{"compound": "SiGe", "space_group": "Cc", "method": "HSE06@PBE", "calculated minimum direct energy gap [eV]": 1.163}